We ran HSE06-D3(BJ)//r²SCAN+rVV10 on the reaction Ru(chd)(CO)3 → Ru(chd)(CO)2* + CO (Ru(chd)(CO)3 = tricarbonyl(1,3-cyclohexadiene)ruthenium) at a full inhibitor layer of trimethoxy(propyl)silane (bound by Si(nPr)(OMe)3 + H* → SiC5H13O2* + CH4O; 2.8 per nm²) on amorphous SiO₂ with 4.1 OH/nm² (surface cell area 1.45 nm²) (remark: not checked against measurements; from a constrained structure, not a true saddle; one patch of a glass that a learned potential made; the slab has a lower form) and found that its ΔETS (vs. separated reactants) is 3.82 eV, its activation barrier from the adsorbed state is 4.42 eV and its change in transition-state energy on inhibition, inhibited minus uninhibited, most favourable site on each surface is 3.03 eV.